[RPBE//rev-vdW-DF2] H2 adsorbed on Ru(0001) precovered with 1.9 dmbd per nm², 1.59 nm² cell, dmbd: 2,3-dimethylbutadiene (remark: the same calculation in rev-vdW-DF2 missed its lab check on clean surfaces; an adsorbed state may be short-lived; it may split as it lands; the clean surface's cell may differ in width): E_ads − E_ads(clean surface), positive if weaker = 0.14 eV
[r²SCAN+rVV10//rev-vdW-DF2] NH3 on Rh(111) in the presence of preadsorbed Cp (1.3 × 10¹⁴ cm⁻²), cell cross-section 1.57 nm^2 (remark: the same calculation in rev-vdW-DF2 missed its lab check on clean surfaces; the slab's lower magnetic state isn't used; the clean surface's cell may differ in width): E_ads − E_ads(clean surface), positive if weaker = 0.17 eV
[r²SCAN+rVV10//rev-vdW-DF2] MoCp(CO)2(NO) adsorbed on Mo(110) precovered with 11.4 H per nm², cell cross-section 1.75 nm^2 (remark: the same calculation in rev-vdW-DF2 missed its lab check on clean surfaces; an adsorbed state may be short-lived; it may split as it lands): E_ads − E_ads(clean surface), positive if weaker = 0.77 eV
[RPBE//rev-vdW-DF2] H2 adsorbed on Ir(111) with an F precoverage of 13.6 nm⁻², cell cross-section 1.03 nm^2 (remark: the same calculation in rev-vdW-DF2 missed its lab check on clean surfaces; it binds differently on the clean surface): E_ads − E_ads(clean surface), positive if weaker = -0.51 eV